Simulation summary

- PtRaH3 (space group C2/c): r²SCAN+rVV10 shear modulus G 12 GPa, modulus of elasticity 33 GPa
- VNbAl4Li2N8 (space group P21): DFT-r2SCAN shear modulus G 78 GPa, modulus of elasticity 198 GPa
- BeOsYB (space group Pna21): DFT-r2SCAN shear modulus G 111 GPa, modulus of elasticity 275 GPa
- MoSc2N4 (space group Fd-3m): DFT-r2SCAN shear modulus G 109 GPa, modulus of elasticity 278 GPa
- InY4S3 (space group Pm-3m): DFT-r2SCAN shear modulus G 50 GPa, modulus of elasticity 123 GPa
- zircon-type yttrium orthovanadate: r²SCAN+U shear modulus G 53 GPa, modulus of elasticity 141 GPa; vs observed: Young's modulus = 133 GPa
- Al3ZnGeN5 (space group P21): DFT-r2SCAN shear modulus G 120 GPa, modulus of elasticity 301 GPa
- HgAg2P8 (space group P21/c): DFT-r2SCAN shear modulus G 26 GPa, modulus of elasticity 68 GPa
- FeTcV2 (space group Fm-3m): DFT-r2SCAN shear modulus G 106 GPa, modulus of elasticity 263 GPa
- platinum diselenide (PtSe2) (space group R-3m): r²SCAN+D4 shear modulus G 21 GPa, modulus of elasticity 54 GPa
- BeIr2Ru2Si2 (space group Pnma): DFT-PBEsol shear modulus G 135 GPa, modulus of elasticity 350 GPa
- Rb4Ge2Sb2OS7I2 (space group P1): r²SCAN+rVV10 shear modulus G 6 GPa, modulus of elasticity 17 GPa